## GaSb [F-43m], P migration by the interstitial mechanism, zinc-blende, charge +1
r2SCAN meta-GGA results
Em (3D): 0.63 eV